Within r2SCAN molecular dynamics, one impact of a neutral 50 eV Ar atom on bromine-terminated silicon (100) in the 2×1 reconstruction (one Br at each end of every dimer) (incident at 75° from the normal, on a line that passes 1.18 Å from Br 2.1 Å above the top and 0.66 Å from Br 2.1 Å above the top, slab at 0 K, depths below the host's highest atom, negative above it) (remark: one trajectory, not a mean) is found to have a projectile depth after 25.9 fs of -4.89 Å, a projectile depth after 30.1 fs of -4.73 Å, a projectile depth after 63.8 fs of -3.53 Å, a projectile depth after 79.4 fs of -3.27 Å, a projectile depth after 94.7 fs of -3.57 Å and a projectile depth after 129.8 fs of -4.76 Å.